* Li2Zn3O4 (lithium zinc oxide) [Pmm2, No. 25]: HSE06 calculated energy band gap 3.18 eV